Simulation summary

1. Li2CoO3 [C2/m]: r2SCAN+U largest site-resolved magnetic moment 0.82 Bohr magnetons, magnetisation μ_0M 0.24 T, abs(P(E_F)) 100 %, energy by which FM order is favored over the best competing order 45.9 meV per magnetic atom
2. barium nickel iron oxide Ba2NiFeO6 [R-3m]: PBE+U (remark: the magnetic order is undecided) largest site-resolved magnetic moment 2.56 Bohr magnetons, magnetisation μ_0M 0.35 T, energy by which FM order is favored over the best competing order 0.0 meV per magnetic atom